DFT results

* HfZr5N6 [C2/m], carbon replacing nitrogen (C_N) (next to 6 Zr), 16.7% C: LDA (VWN) DOS near EF (about ±0.4 eV) 0.302 states/eV per atom
* RuCo2 [P-3m1]: LAK (remark: not the ground state) DOS near EF (about ±0.4 eV) 0.722 states/eV per atom, spin polarisation near the Fermi level -26.19 %, largest local spin magnetic moment μ_spin 2.023 μ_B
* ordered W0.5Mo0.5Te2 [P21/m]: PBE DOS near EF (about ±0.4 eV) 0.310 states/eV per atom
* In2V2O3S3 [C2]: r2SCAN DOS near EF (about ±0.4 eV) 0.255 states/eV per atom, spin polarisation near the Fermi level 96.16 %, largest local spin magnetic moment μ_spin 1.457 μ_B
* CrMoCN [Pmm2], neutral molybdenum on the chromium site (Mo_Cr), 32-atom cell: PBE DOS near EF (about ±0.4 eV) 0.437 states/eV per atom, spin polarisation near the Fermi level 3.35 %, largest local spin magnetic moment μ_spin 0.140 μ_B
* IrPt2PdSi4 [Pm], neutral Si vacancy (site 1 of 4), 32-atom cell: r2SCAN DOS near EF (about ±0.4 eV) 0.244 states/eV per atom
* ordered NbSe1.75Te0.25 [P3m1]: LDA (remark: doubtful) DOS near EF (about ±0.4 eV) 0.737 states/eV per atom
* SnTe2 [I41/amd], neutral missing tin atom (v_Sn), 24-atom cell: PBEsol DOS near EF (about ±0.4 eV) 0.513 states/eV per atom
* TiNbCN [I-4m2]: r2SCAN DOS near EF (about ±0.4 eV) 0.330 states/eV per atom
* Ti8C5 [R-3m], Se substituting for C (site 3 of 3), 1 in 10: PBEsol DOS near EF (about ±0.4 eV) 0.488 states/eV per atom
* NbWS2Se2 [P-6m2], tantalum replacing niobium (Ta_Nb), 1 in 4: PBE+D3(BJ) DOS near EF (about ±0.4 eV) 0.387 states/eV per atom
* Mn2P [P-62m]: PBE DOS near EF (about ±0.4 eV) 0.859 states/eV per atom, spin polarisation near the Fermi level 27.40 %, largest local spin magnetic moment μ_spin 2.606 μ_B; vs experimental value: ordered moment 1.68 μB (hexagonal, for Mn, 4.2 K, Mn II site)
* Heusler VCo2Sn: PBE (remark: doubtful) DOS near EF (about ±0.4 eV) 0.903 states/eV per atom, spin polarisation near the Fermi level 50.25 %
* Ti3CN2 [P-3m1]: PBEsol DOS near EF (about ±0.4 eV) 0.370 states/eV per atom
* Ca2CuO2Br2, neutral Br vacancy in a sheet, 28-atom cell: PBE+D4 (remark: doubtful) DOS near EF (about ±0.4 eV) 0.085 states/eV per atom
* HfTaNbC3 [Imm2]: rev-vdW-DF2 DOS near EF (about ±0.4 eV) 0.289 states/eV per atom
* B2 ScAg [Pm-3m]: r2SCAN DOS near EF (about ±0.4 eV) 0.815 states/eV per atom
* WC-type NbN, zirconium replacing niobium (Zr_Nb), 1 in 18: PBE DOS near EF (about ±0.4 eV) 0.185 states/eV per atom
* ZrTe2 [P-3m1], iodine replacing tellurium (I_Te), under +1% of biaxial strain in the (0001) plane, 25% I: LDA DOS near EF (about ±0.4 eV) 0.472 states/eV per atom
* ordered Hf0.5Zr0.5W0.5Mo1.5 [R3m], neutral molybdenum on the hafnium site (Mo_Hf), 24-atom cell: PBEsol DOS near EF (about ±0.4 eV) 0.625 states/eV per atom
* ordered PtSSe0.5Te0.5 [Pm], antimony replacing tellurium (Sb_Te), 1 in 8: r²SCAN+D3(BJ)-ATM (remark: doubtful: the average over energy may be far from the value at the Fermi level itself, and can even change the other way) DOS near EF (about ±0.4 eV) 0.200 states/eV per atom
* Ge18SnC5 [P31m]: PBE+D3 DOS near EF (about ±0.4 eV) 0.143 states/eV per atom
* alpha-Zr [P63/mmc], (11-20)-oriented surface, 4.8 Å film: BLYP DOS near EF (about ±0.4 eV) 1.700 states/eV per atom
* rutile IrO2, neutral missing oxygen atom (v_O), 24-atom cell: PBEsol DOS near EF (about ±0.4 eV) 0.478 states/eV per atom